Simulation summary

Q: What does r²SCAN+rVV10 give for the reaction Hf(NEtMe)4 → Hf(NEtMe)3* + NEtMe* (Hf(NEtMe)4 = tetrakis(ethylmethylamido)hafnium) at a full inhibitor layer of 3-hexyne (bound by hexyne → C6H9* + ½ H2; 3.2 per nm²), less one molecule per cell, on clean (0001) surface of ruthenium (in-plane cell area 1.57 nm²) (remark: not checked against measurements; a structure isn't fully relaxed; from a constrained structure, not a true saddle)?
A: The transition-state level, with the zero of energy at the separated reactants is 1.46 eV, the activation barrier from the adsorbed state is 2.23 eV and the ΔE_TS, inhibited minus uninhibited surface, each at its best site is 4.55 eV.

Q: What does ωB97M-V//r²SCAN+rVV10 give for the reaction Ru(EtCp)* + H2 → RuH(EtCp)* + H* (with that H on an atom that held the fragment) on amorphous Si3N4 with 4.3 NH2 and 4.3 NH per nm², carrying the product of N-H* + Ru(EtCp)2 → N-Ru(EtCp)* + EtCpH (in-plane cell area 1.16 nm²) (remark: not checked against measurements; its edge-sharing tetrahedra may be unusually reactive; one patch of a glass that a learned potential made; the precursor's own reaction is doubtful; the reference surface relaxed to a lower form; the slab has a lower form)?
A: The transition-state level, with the zero of energy at the separated reactants is 0.27 eV and the ΔE_r for forming the adsorbed products from the non-interacting reactants is -0.60 eV.

Task: estimate the rev-vdW-DF2//r²SCAN+rVV10 result for the reaction Ru(EtCp)2 → Ru(EtCp)* + EtCp* (Ru(EtCp)2 = bis(ethylcyclopentadienyl)ruthenium) at a full inhibitor layer of butanal (bound by butanal → C4H7O* + ½ H2; 6.1 per nm²), less one molecule per cell, on clean (0001) surface of cobalt (in-plane cell area 1.47 nm²) (remark: not checked against measurements; from a constrained structure, not a true saddle; the inhibitors move aside, over an unknown barrier; the reference layer relaxed to a lower form).
Answer: transition-state level, with the zero of energy at the separated reactants 6.97 eV, activation barrier from the adsorbed state 7.38 eV and ΔE_TS, inhibited minus uninhibited surface, each at its best site 7.35 eV

Q: What does r²SCAN+rVV10 give for the reaction MoF6 → MoF5* + F* at a full inhibitor layer of trimethoxy(propyl)silane (bound by Si(nPr)(OMe)3 + H* → SiC5H13O2* + CH4O; 2.8 per nm²), less one molecule per cell, on amorphous SiO₂ with 4.1 OH per 100 Å² of surface (in-plane cell area 1.45 nm²) (remark: not checked against measurements; an unconfirmed saddle; one patch of a glass that a learned potential made; the slab has a lower form)?
A: The transition-state level, with the zero of energy at the separated reactants is 0.16 eV and the activation barrier from the adsorbed state is 0.74 eV.